First-principles data

trigonal Mn₂MgF₆ [P3̄m1]
functional: SevenNet-0 (machine-learned potential)
remark: not the ground state
frequency of the lowest Γ-point optical mode (negative values denote imaginary frequencies): 101.6 1/cm

orthorhombic FeCoF₄ [Cmmm], -2.4% uniaxial strain along [010], other dimensions held
functional: GGA-PBE
remark: doubtful
frequency of the lowest Γ-point optical mode (negative values denote imaginary frequencies): 66.61 1/cm